Calculated properties

1. a free-standing (210) film of 14 cation layers cut from rock salt (Fm-3m) MgO, bare: r2SCAN+rVV10 (remark: not checked against measurements; the k-mesh can miss a band edge) ionisation energy (mean of both faces) 5.60 eV, electron affinity (mean of both faces) 1.75 eV, theoretical band gap (counting any surface states) 3.85 eV
2. o-hafnium dioxide (space group #29), pair made of a substitutional N impurity at the O site and a substitutional F impurity at the O site (NO–FO), defect charge +2, O site with CN = 3, C1 point symmetry: HSE06 at r2SCAN's lattice bond length N-O (at the defect) 1.520 Å, mean distance from F to 2 Hf neighbours (for the defect's F) 2.198 Å
3. Mo solute atom at the Σ3 (112) symmetric tilt grain boundary about [1-10] in fcc Rh, solute swapped for a Rh atom 0.5 Å from the plane of the boundary, one per 0.71 nm² of boundary area: r²SCAN (remark: this method missed its lab check) segregation energy from a substitutional site in bulk Rh (negative if bound) 0.19 eV
4. bare (111)-oriented copper surface, ordered monolayer of the thiol C4H10S (R-SH → RS* + ½ H2, R = butyl): r2SCAN+rVV10 on rev-vdW-DF2 geometries (remark: this kind of calculation missed its lab check; without the metal adatoms that real thiolates bind) packing density with the lowest energy per molecule (out of 3.64, 4.55 and 5.21) 3.64 molecules/nm²
5. gas-phase ion-pair formation e⁻ + IrMeF3 → IrF3⁻ + CH3⁺ + e⁻: ωB97M-V//ωB97X-D3(BJ) (remark: not checked against measurements; a ground state's spin is unsure) thermochemical threshold energy at 0 K 8.88 eV
6. Si(100)-(2×1):F with F–Si–Si–F dimers, C atom (in C5H13AlO; bonded to 3 H and Al; one of 2 alike) of reacted AlMe2(OiPr) (turned into C5H13AlFO (with F from the slab, on Si)), areal coverage of 0.85 per square nanometer: PBEsol ΔSCF on r2SCAN+rVV10 geometries (remark: its lab check passed, but had no case like this; other products may be lower) core-level C 1s binding energy (from the vacuum level of the adsorbate-free surface, calibrated to one measured line) 288.91 eV
7. low-density a-InGaZnO4 model with ρ = 5.24 g·cm⁻³, Zn atom (bonded to 4 O; 3.52 Å from the defect) at an O vacancy holding one H (charge +1; as H on metal; the missing O was bonded to 1 In, 2 Ga and 1 Zn; nearest metals Ga at 2.0 Å, Ga at 2.0 Å, Zn at 2.1 Å, In at 2.4 Å and Zn at 3.7 Å): r²SCAN (remark: such values missed their lab check; a learned potential made the glass; the structure isn't a minimum in HSE06) quadrupole coupling C_Q of ⁶⁷Zn 19.4 MHz, field-gradient asymmetry η 0.18
8. fluorinated β-Ga2O3(010) with 11.6×10¹⁴ F/cm², ligand transfer F* + Ga(CH3)3 → CH3* + GaF(CH3)2, which hands CH3 to a top Ga atom (originally bonded to 3 F and 2 O), 1.37 nm² supercell: r2SCAN+rVV10 (remark: not checked against measurements; the product has a lower form; the surface is metastable, as it has a lower form) reaction energy (from the separated reactants to the separated products) 0.33 eV, desorption energy of the gaseous product 2.93 eV
9. Ni(Me-amd)2 adsorbed on Ni-terminated δ-Ni2Si(100) (axes b < a < c), Me-amd: N,N'-dimethylacetamidinate: optB88-vdW//rev-vdW-DF2 (remark: the same calculation in rev-vdW-DF2 missed its lab check on binding energies) harmonic free energy of adsorption at 10 Pa (200 °C) -2.64 eV, harmonic free energy of adsorption at 10 Pa (300 °C) -2.28 eV, harmonic free energy of adsorption at 10 Pa (400 °C) -1.93 eV
10. bare (110)-oriented tungsten surface, C atom (in C3H9Si; bonded to 3 H and Si, and to W of the surface; one of 2 alike) of reacted SiHMe3 (split into C3H9Si (on W) and H (on W)), areal coverage of 0.88 per square nanometer: RPBE ΔSCF on r2SCAN+rVV10 geometries (remark: its lab check passed, but had no case like this; other products may be lower) core-level C 1s binding energy (from the Fermi level, calibrated to one measured line) 283.92 eV
11. CdTe (space group F-43m), O on Te's site at the coherent twin boundary on (111), a rotation twin, charge 0: r²SCAN (remark: not checked against measurements) segregation energy (on the site nearest the fault plane, negative if bound) -0.012 eV, change in the fault energy per 1% of sites (estimated for a dilute random solution) -0.2 mJ/m²
12. gas-phase reaction SnEt4 → SnEt3 + Et: a collision-limit estimate on ωB97M-V//PBE0-D3(BJ) (remark: not checked against measurements) log10 of an upper bound on the high-pressure rate constant in s⁻¹ (200 °C) -9.7, log10 of an upper bound on the high-pressure rate constant in s⁻¹ (300 °C) -4.4, log10 of an upper bound on the high-pressure rate constant in s⁻¹ (400 °C) -0.7
13. amorphous SiO2 film surface with an areal OH density of 4.1/nm², reaction O-H* + Hf(NMe2)4 → O-Hf(NMe2)3* + HNMe2 (Hf(NMe2)4 = tetrakis(dimethylamido)hafnium) at a full inhibitor layer of butyl(dimethylamino)dimethylsilane (bound by SiMe2(nBu)(NMe2) + H* → SiC6H15* + C2H7N; 2.1 per nm²), supercell area 1.45 nm², p_gas = 10 Pa: transition-state theory on ωB97M-V//r2SCAN+rVV10 (remark: not checked against measurements; one patch of a glass that a learned potential made; the slab has a lower form; with estimated vibrations) Arrhenius activation energy of desorption of the gaseous product (250 °C) 0.56 eV, log10 of the rate constant of desorption of the gaseous product in s⁻¹ (250 °C) 11.4
14. adsorbed NF3 on clean AlN(10-10), molecular adsorbate, areal density 1.08 nm⁻²: RPBE-D3//r2SCAN+rVV10 (remark: not checked against measurements; at best metastable, as a reacted form is lower in r2SCAN+rVV10) adsorption energy (negative if bound) -0.27 eV
15. H-covered Si(111), reaction H* + H* → H2(g) (recombinative desorption) at two neighbouring top atoms (Si-H and Ge-H), 1.15 nm² cell: RPBE//r2SCAN+rVV10 (remark: not checked against measurements) reaction energy (to the separated products) 1.80 eV, reaction energy (to the adsorbed products, before desorption) 1.82 eV, desorption energy of the gaseous product -0.02 eV
16. the reaction Ir(Me-amd)(CO)2(g) → Ir(s) + 1/2 CH3CHNCH3(g) + 1/2 CH3NCCH2(g) + CH2NH(g) + 2 CO(g), Me-amd: N,N'-dimethylacetamidinate: ωB97M(2) with measured sublimation enthalpies (remark: the same calculation in ωB97M-V missed its lab check) reaction enthalpy at 298 K 3.05 eV
17. one calcium atom on an unsupported 1H-phase MoS2 monolayer with one sulfur vacancy on the upper side: HSE06+rVV10 on r2SCAN+rVV10 geometries (remark: not checked against measurements; an electronic state is unsure) barrier to pass through the sheet from where it lands (from above) 7.56 eV, barrier to pass through the sheet from where it lands (from below) 6.44 eV
18. N on O's site in amorphous In-Zn oxide (In:Zn = 5:1), at an O site originally bonded to In at 2.04 Å, In at 2.07 Å, In at 2.11 Å: r²SCAN (remark: a learned potential made the glass; not checked against measurements, and a related check on crystals missed; one site in one model) reaction energy of filling the O vacancy (negative if favourable) (from ½N2, charge 0 when empty and -1 when filled, Fermi level at the conduction band minimum) 1.94 eV, reaction energy of filling the O vacancy (negative if favourable) (from ½N2, charge +2 when empty and -1 when filled, Fermi level at the conduction band minimum) 2.49 eV
19. CuAl2 (space group I4/mcm), free-standing 2.83 nm thick (110) film, 27 atomic layers, both faces Al-terminated and cut 0.77 Å above the next Cu layer: r²SCAN relaxed interlayer spacing (layers 1 and 2 from the top) 0.488 Å, relaxed interlayer spacing (layers 2 and 3 from the top) 0.707 Å, relaxed interlayer spacing (layers 3 and 4 from the top) 1.405 Å
20. gaseous triplet RuH(tmm)I(CO)2, tmm: trimethylenemethane: ωB97X-D3(BJ) (remark: a species has a lower, rearranged form; a species is a high-lying triplet, not what would really form) dipole moment 4.92 D
21. the aqueous equilibrium [MoO3Cl]⁻ + Cl⁻ + H2O + H⁺ ⇌ [MoO2Cl2(OH)(H2O)]⁻: r2SCAN-D4/SMD//B3LYP-D4 with 12 explicit outer waters (remark: not checked against measurements, and ωB97M-V/SMD's mean absolute error on binding constants is 1.8 log units) log10 of the equilibrium constant at 25 °C -4.0
22. dissociation step *CH2CCH → *CH2C + *CH on the (0001) facet of Ru: r2SCAN+rVV10//rev-vdW-DF2 (remark: not checked against measurements) reaction energy (each species adsorbed separately) -0.60 eV
23. AlP (aluminium phosphide) (space group #216), extrinsic Frank partial, b = 1/3⟨111⟩, ξ = ⟨110⟩, SF plane (111), best core geometry from the search, dipole configuration under periodic boundary conditions, core spacing 19 Å: r²SCAN (remark: not checked against measurements) shortest Al-P bond (at the Al core) 2.30 Å, longest Al-P bond (at the Al core) 2.55 Å, shortest Al-Al bond (at the Al core) 2.58 Å, longest Al-Al bond (at the Al core) 2.69 Å
24. gaseous Si3H8, name: trisilane: PBE0-D3(BJ)//ωB97X-D3(BJ) (remark: not checked against measurements; the ion is at best metastable) adiabatic electron affinity 0.00 eV, anion vertical detachment energy 0.95 eV